a free-standing (011) film of 8 cation layers cut from polar orthorhombic (Pca21) Hf0.5Zr0.5O2, polar axis c, Hf and Zr in alternate planes, with 1 × (F⁻ added on the positive face and O replaced by F on the negative face) per 37 Å² cell; r2SCAN+rVV10 (remark: not checked against measurements); mean bond length of F bound to 1 cation (at the polarization's positive face) 1.91 Å; mean Bader charge of F bound to 1 cation (at the polarization's positive face) -0.69 e; mean M–(μ_2-O) bond distance on the face with positive bound charge 1.98 Å; average Bader charge of 2-fold coordinated O on the positive polar surface -1.25 e; mean M–(μ_3-O) bond distance on the face with positive bound charge 2.10 Å; average Bader charge of 3-fold coordinated O on the positive polar surface -1.29 e
vacuum-separated HfO2 (011) slab containing 8 cation layers and constructed from the monoclinic structure (space group P21/c), surface loading of 1 HF for every 37 Å² of each face; r2SCAN+rVV10 (remark: not checked against measurements); average bond length of surface F bonded to 1 cation 1.92 Å; average net Bader charge of F with 1 cation neighbor at the surface -0.71 e; average metal–oxygen bond distance for surface O bonded to 3 cations 2.10 Å; ⟨q_Bader⟩ of surface O_3c -1.31 e; avg. M–OH bond length (surface OH, bound to 2 cations) 2.17 Å; avg. OH Bader charge (at the surface, bound to 2 cations) -0.67 e
vacuum-separated ZrO2 (001) slab containing 2 cation layers and constructed from the monoclinic structure (space group P21/c), 2 × (O → 2 F) per face per cell, cell area 27 Å²; r2SCAN+rVV10 (remark: not checked against measurements); average bond length of surface F bonded to 1 cation 1.89 Å; average net Bader charge of F with 1 cation neighbor at the surface -0.65 e; average metal–fluorine bond distance for surface F bonded to 2 cations 2.10 Å; ⟨q_Bader⟩ of surface F_2c -0.75 e; average metal–oxygen bond distance for surface O bonded to 3 cations 2.11 Å; ⟨q_Bader⟩ of surface O_3c -1.30 e